{"formula": "the reaction Ru(cyclo[C(CH2CH2)CHCHCHCH])(EtCp)* → Ru(EtCp)* + cyclo[C(CH2CH2)CHCHCHCH]* on Al/Ru-terminated RuAl(110)", "xc": "optB88-vdW//rev-vdW-DF2", "remark": "the same calculation in rev-vdW-DF2 missed its lab check; an adsorbate's ring lies on the surface, and has nearly left its metal", "activation energy (E_a) relative to the adsorbed reactant state [eV]": 0.56}
{"formula": "atomic Si adsorbed on Si-terminated MnP-type RhSi(011) (axes b < a < c) precovered with 13.9 F per nm²", "case": "1.58 nm² surface supercell", "xc": "optB88-vdW//rev-vdW-DF2", "remark": "the same calculation in rev-vdW-DF2 missed its lab check on clean surfaces; the surface itself rearranges; the layer rearranges into a lower form than its reference; the layer has a lower arrangement that the search missed; the search may have missed a lower arrangement of the layer; may include a further rebuilding of the surface; the layer is metastable", "formation energy (reference species: SiH4(g), H2(g)) [eV]": -0.31, "change in E_ads with respect to the pristine surface (positive = less strongly bound) [eV]": 0.16}
{"formula": "V_O+H+F near the interface of amorphous SiO2 on amorphous InGaZnO4", "case": "depth in a-SiO2 = 1.6 Å, relative to interface 1", "xc": "HISS", "remark": "one site in one model; shallow levels aren't counted; includes a wider rearrangement of the stack", "charge state stable throughout the band gap of amorphous InGaZnO4 [e]": 2}
{"formula": "antiferrodistortive SrTiO3", "case": "Co-on-Ti substitution (CoTi), charge -1, spin 2, about C1 symmetry, nucleus: Ti with 6 O at 1.87 to 2.04 Å, 3.88 Å from the atom with the most spin", "xc": "HSE06", "remark": "not checked against measurements; the ground state is unsure; some of the distortion may be the host's own", "⁴⁷Ti quadrupolar coupling constant [MHz]": -13.8, "η_Q": 0.40}
{"formula": "gas-phase ligand-exchange reaction InCl3 + SiH(CH3)3 → InHCl2 + SiCl(CH3)3", "xc": "ωB97M-V//ωB97X-D3(BJ)", "remark": "not checked against measurements", "H(products) − H(reactants) at 298 K [kJ mol⁻¹]": -29.9, "reaction free energy ΔG at 100 °C and 1 bar [kJ mol⁻¹]": -32.8, "reaction free energy ΔG at 200 °C and 1 bar [kJ mol⁻¹]": -34.2, "reaction free energy ΔG at 300 °C and 1 bar [kJ mol⁻¹]": -35.7, "reaction free energy ΔG at 400 °C and 1 bar [kJ mol⁻¹]": -37.3}
{"formula": "amorphous HfO2 with 6.7 OH per nm²", "case": "band of the O-H stretch of weakly hydrogen-bonded OH bonded to two Hf (the higher in wavenumber of 2 such; 2 modes per cell) at the reacting site before the step O-H* + O-HfCl3* → (O)2HfCl2* + HCl (earlier: HfCl4 binds at O-H and loses Cl as HCl), 1.2 nm² cell", "xc": "r2SCAN+rVV10", "remark": "such values missed their lab check in r2SCAN+rVV10; one small patch, and a learned potential made the glass", "intensity-weighted band centre (harmonic) [cm^-1]": 3738, "harmonic wavenumber with deuterium substituted for hydrogen [cm^-1]": 2720}
{"formula": "amorphous In-Zn oxide (In:Zn = 1:2)", "case": "O atom (bonded to 2 In and 1 Zn; 3.85 Å from the defect) at an O vacancy holding one H (charge +1; as H on metal; the missing O was bonded to 1 In and 3 Zn; nearest metals Zn at 1.7 Å, In at 1.9 Å, Zn at 2.2 Å, Zn at 2.7 Å and In at 3.3 Å)", "xc": "HSE06 on r2SCAN geometries", "remark": "such values missed their lab check; a learned potential made the glass", "¹⁷O quadrupole coupling constant (C_Q) [MHz]": 4.92}
{"formula": "Ge-I", "case": "substitutional Bi complexed with substitutional P (BiGe–PGe), at the measured lattice, charge 0, atom: P with 3 Ge at 2.36 Å, part of the defect", "xc": "r²SCAN", "ground-state q_Bader(P) [e]": -0.61}
{"formula": "shorted capacitor of tetragonal (P42/nmc) ZrO2 (100) between RuAl(110) electrodes", "case": "8 cation planes thick, clamped to the polar phase's lattice, pseudocubic indices, fourfold axis in the plane along the polar phase's long axis, CsCl-type RuAl strained to fit the film, abrupt single-domain model", "xc": "RPBE on r2SCAN+rVV10 geometries", "remark": "not checked against measurements", "energy relative to the same capacitor with the film in the polar phase [meV per formula unit]": 46, "part of the energy relative to the polar capacitor that comes from the two interfaces and the field [J/m²]": 0.03}
{"formula": "Ge-centred dangling bond with Si₂Ge back-bonds near the SiO2/Si0.5Ge0.5(001) interface with Si0.5Ge0.5 at its own relaxed lattice constant", "case": "0.9 Å into the Si0.5Ge0.5 from interface 1, total charge 0, reaction: Ge• + H2 → Ge-H + H", "xc": "r²SCAN", "remark": "one path at one site in one model; the same calculation in HSE06 missed its lab check", "ΔE of reaction, isolated reactants to isolated products [eV]": 1.37}
{"formula": "C diffusion along the coincidence interface between Cu (111) and the (0001) face of β-Si3N4", "case": "periodic interface cell with 9:1 surface cells, 0° between the lattices, Si3N4 strain -0.3% × -0.3%", "xc": "RPBE", "remark": "the same calculation in r2SCAN missed its lab check; an idealized interface", "C_i migration barrier, [-101] direction [eV]": 1.52, "C_i migration barrier, [1-21] direction [eV]": 1.52}
{"formula": "excess oxygen atom in a-W2N", "case": "zero-point energy omitted, average of the model structures", "xc": "PBEsol on rescaled r2SCAN geometries", "remark": "not checked against measurements; a site's energy may be too low, if the glass itself settled; a cell of the glass isn't fully settled; the settled glass's own saddles weren't calculated, which makes the barrier unsure; a most stable site has a host atom moved to another place, and a lower one may have been missed; the glass itself settled at a site, which makes this unsure; one hop may have a higher saddle; for H in metallic glasses such barriers are mostly above the measured ones; a learned potential made the glass", "E_a for diffusion [eV]": 3.00}
{"formula": "breaking of the silicon-silicon bond in Si(OH)3-SiH(SiH3)2 (a molecular model of silicon) by the HF2⁻ ion in water", "case": "3 extra explicit H2O, [etchant] = 1 M, associative pathway", "xc": "ωB97M-V/SMD//B3LYP-D4", "remark": "this method missed its lab check", "product complex (PC) electronic energy relative to infinitely separated reactants [kJ mol⁻¹]": -167.9}
{"formula": "a shorted capacitor of wurtzite Al0.67Sc0.33N (0001) between Mo(110) electrodes", "case": "8 cation planes thick, ordered alloy with zigzag chains of the rarer cation, bcc Mo strained to fit the film, abrupt single-domain model, with 1/3 N added for each outermost cation at its top interface, polarized toward the top interface", "xc": "r2SCAN+rVV10", "remark": "not checked against measurements; includes any change in the interface's reconstruction", "ΔE(stoichiometric → N-rich interface), with N taken from N2 at 0 K, uncorrected [eV per N added]": -2.19}
{"formula": "ScAl7N8", "sg": "Cm", "case": "B on Al's site, an ordered alloy, on the 4b site with 4 N neighbours at a mean 1.89 Å", "xc": "HSE06", "remark": "a charge may not be stable; the host's gap may be too narrow", "(0/-1) defect level below the bottom of the conduction band [eV]": 0.01}
{"formula": "surface reaction SiHF3_ads → SiHF2_ads + F_ads on CoSi2(110), Co/Si termination", "xc": "rev-vdW-DF2", "remark": "this method missed its lab check; it probably has a faster way to split", "activation energy (E_a) relative to the adsorbed reactant state [eV]": 0.94, "apparent activation energy relative to the gas-phase reactant [eV]": 0.72}
{"formula": "Al2 Au1", "sg": "Fm-3m, cubic", "case": "interstitial O atom complexed with an Al vacancy defect (O(i)–Vac(Al))", "xc": "RPBE", "remark": "not checked against measurements; a lower pair with a displaced host atom isn't counted; a host atom left its site as it relaxed; only metastable, as the same atoms are lower as a pair", "E_f − E_f,min for O sites, Au-rich limit bounded by zero native defect formation energy [eV]": 0.91, "E_f − E_f,min for O sites, Al-rich limit bounded by zero native defect formation energy [eV]": 2.29, "relative formation energy of O (most stable site = 0) at chemical potentials midway between the two limits [eV]": 1.29}
{"formula": "GeO2 (bulk)", "sg": "P42/mnm", "case": "etch reaction GeO2(s) + 4 Hacac(g) → Ge(acac)4(g) + 2 H2O(g)", "xc": "HSE06-D3(BJ)//r2SCAN+rVV10", "remark": "only r2SCAN+rVV10 has a lab check's verdict", "overall energy of reaction per atom etched [eV]": 1.49}
{"formula": "aqueous Si(OH)3-OSi(OH)3 + HF reaction (Si–O cleavage, SiO2 cluster model)", "case": "no further explicit solvent waters, etchant at 1 M, associative pathway", "xc": "r2SCAN-D4/SMD//B3LYP-D4", "remark": "this method missed its lab check; the change with temperature is unreliable", "log10(k_Eyring/s⁻¹) per bond at 80 °C with 1 mol/L etchant": -0.8}
{"formula": "short-circuited TiN(111)/HfO2(001)/TiN(111) capacitor with a polar Pca2_1 film and Ti-terminated electrodes", "case": "8 cation planes thick, rock-salt TiN strained to fit the film, abrupt single-domain model, polarization counted from cubic fluorite, with 1/2 O removed and 1/2 N added for each outermost cation at its top interface, polarized away from the top interface", "xc": "TASK on r2SCAN+rVV10 geometries", "remark": "not checked against measurements", "Φ_n(top interface) − Φ_n(stoichiometric top interface) [eV]": 0.41}
{"formula": "a-Si3N4 terminated by F (4.3 nm⁻²) and NH (4.3 nm⁻²)", "case": "N atom (bonded to 2 H and C, and to Si of the surface; donating an H bond to N) of intact adsorbed aniline, surface coverage 0.86 nm⁻²", "xc": "r2SCAN ΔSCF on r2SCAN+rVV10 geometries", "remark": "not checked against measurements; one small patch, and a learned potential made the glass; the surface is metastable, as it has a lower form", "N 1s XPS chemical shift vs. N bonded to 2 H and C in gas-phase aniline (C6H5NH2) [eV]": 0.28, "initial-state part of the N 1s shift (relative to N bonded to 2 H and C in gaseous aniline) [eV]": 1.76, "final-state (screening) part of the N 1s shift (relative to N bonded to 2 H and C in gaseous aniline) [eV]": -1.48}
{"formula": "outward diffusion of F at the Si-terminated IrSi(011) surface", "case": "axes b < a < c, the most weakly bound atom of an adsorbed layer of 5.1 F atoms/nm² (4 per cell), with the others left on the surface, from its most stable site 2.15 to 4.3 Å deep to that up to 2.15 Å deep", "xc": "r2SCAN+rVV10 on rescaled rev-vdW-DF2 geometries", "remark": "not checked against measurements; a whole plane shifted sideways, so it may depend on the slab's size", "E_a (overall, without ZPE) [eV]": 0.72}
{"formula": "a 4-atom Mg cluster on α-cristobalite SiO2(101) with 4.9 single silanols per nm²", "case": "lowest form found, unreacted with the surface", "xc": "HSE06+D3(BJ)//r2SCAN+rVV10", "remark": "the same calculation in r2SCAN+rVV10 missed its lab check", "energy gain per atom on clustering of isolated adatoms (positive if clustering is favorable) [eV]": 0.32, "binding energy per atom relative to free atoms (positive = bound) [eV]": 0.63, "energy to split into supported clusters of 2 and 2 atoms [eV]": 1.02}
{"formula": "a-In-Zn-O (cation ratio In:Zn = 2:1)", "case": "H atom (of a hydroxyl; nearest O at 0.994 and 1.71 Å; its O has In at 2.11 Å (which has 5 O), In at 2.28 Å (6 O)) at interstitial H (charge +1; as a hydroxyl; nearest metals Zn at 2.5 Å, In at 2.6 Å, In at 2.6 Å, Zn at 2.7 Å and In at 2.8 Å)", "xc": "HSE06 on r2SCAN geometries", "remark": "such values missed their lab check, which had only other elements; a learned potential made the glass", "²H QCC (C_Q) [MHz]": 0.205, "asymmetry parameter η of the electric field gradient tensor": 0.06}
{"formula": "reaction Cu(P(CH3)3)(Cp)* → Cu(cyclo[CCHCHCHCH])(P(CH3)3)* + H* on Al-terminated θ-CuAl2(001) precovered with 6.6 CH3 per nm²", "case": "1.83 nm² surface supercell", "xc": "harmonic transition-state theory on rev-vdW-DF2", "remark": "this method missed its lab check on clean surfaces' barriers; the layer rearranges into a higher form than its reference, and a lower one may exist; may be too fast, as any rise to the separated fragments isn't counted", "log10 of the reactive sticking probability at 300 °C, assuming no blocking by the layer": -8.9}
{"formula": "planar-constrained hexagonal h-AlN with 8.33% of the cations replaced by Mg and 8.33% by Ti", "case": "in-plane cell vectors of the wurtzite phase's (0001) plane scaled by -2% biaxial strain, one special quasi-random Al40Mg4Ti4N48 cell", "xc": "HSE06 on r2SCAN+rVV10 geometries", "remark": "not checked against measurements", "highest occupied level with respect to that of the wurtzite film, using the anions for alignment [eV]": 1.32, "E_CBM − E_CBM(wurtzite film), aligned at the anions [eV]": 0.33}
{"formula": "reaction Ru(CH2CHCH2)2(cod)* → Ru(CH2CHCH2)2* + cod* on Ru(0001) precovered with 7.5 CO per nm²", "case": "1.59 nm² cell, cod: 1,5-cyclooctadiene", "xc": "optB88-vdW//rev-vdW-DF2", "remark": "the same calculation in rev-vdW-DF2 missed its lab check on clean surfaces' barriers; only an estimate, as no saddle converged; the clean surface's value is doubtful", "change in transition-state energy from the clean surface, with both energies relative to the gas [eV]": 0.64}
{"formula": "amorphous In-Ga-Zn-O (In:Ga:Zn = 1:4:1)", "case": "Ga atom (bonded to 4 O; to 5 O without the defect; 2.33 Å from the defect) at interstitial H (charge -1; as a hydroxyl; nearest metals Ga at 2.3 Å, Ga at 2.5 Å, Ga at 2.5 Å, Ga at 2.9 Å and In at 3.3 Å)", "xc": "HSE06 on r2SCAN geometries", "remark": "such values missed their lab check; a learned potential made the glass; metals trap two of the electrons, and in HSE06 such forms are almost never as stable as charge +1; includes a lasting rearrangement of the glass", "C_Q(⁷¹Ga) [MHz]": -11.7}
{"formula": "clean InAs(110) surface", "case": "reaction Mg (adatom) + In (top layer) → Mg (top layer) + In (adatom) (incorporation of an adatom), surface cell area 1.57 nm²", "xc": "ωB97M-V//r2SCAN+rVV10", "remark": "not checked against measurements; includes a rearrangement of the surface", "incorporation energy E_inc, negative for favourable incorporation [eV]": -0.80}
{"formula": "amorphous Ir45Ta30N25", "case": "melt-quenched, atoms at rest", "xc": "r2SCAN + Kubo-Greenwood on PBEsol geometries", "remark": "this method missed its lab check on glasses; a learned potential made the glass", "residual (temperature-independent) part of the resistivity [μΩ·cm]": 249}
{"formula": "a-In-Ga-O (cation ratio In:Ga = 1:1)", "case": "O atom (neighbours Ga at 1.92 Å (which has 5 O), Ga at 2.05 Å (4 O), In at 2.19 Å (6 O), In at 2.21 Å (4 O); 2.43 Å from the defect) at an O vacancy holding one H (charge +1; as H on metal; the missing O was bonded to 1 In and 2 Ga; nearest metals Ga at 1.6 Å, In at 2.1 Å, Ga at 2.1 Å, In at 3.5 Å and Ga at 3.7 Å)", "xc": "r2SCAN ΔSCF", "remark": "not checked against measurements; a learned potential made the glass; without the cell's charged background, about 0.2 eV higher per unit of positive charge", "O 1s core-level binding energy shift relative to the O average in the defect-free film [eV]": 0.40}
{"formula": "bare W(110)", "case": "one impact of a neutral 25 eV O atom, incident along the normal, on a line that passes 0.87 Å from W at the top and 0.84 Å from W 2.1 Å below the top, slab at 0 K", "xc": "PBEsol molecular dynamics", "remark": "not checked against measurements; one trajectory, not a mean", "no. of slab bonds still broken at the end": 0.00}